Computed values

crystal  symmetry  method  remark  magnetic moment [μB per atom]
Au2Zr6O  Fm-3m, cubic  r2SCAN meta-GGA  the magnetic order is undecided  0.2
Ir3RhBa2  Pmna, orthorhombic  r2SCAN meta-GGA  -  0.2
Ga2HgSe2S2  C2, monoclinic  HSE06+D3  -  0.0
InOCl  Pmmn, orthorhombic  r2SCAN+rVV10  -  0.0
Pt3Nb  Pmmn, orthorhombic  r2SCAN meta-GGA  -  0.0
PrP5  P2_1/m, monoclinic  r2SCAN meta-GGA  4f moments left out  0.0
MoTiLi2O6  Pnn2, orthorhombic  r2SCAN+rVV10  -  0.0
tetragonal LiBO2  -  r2SCAN+rVV10  -  0.0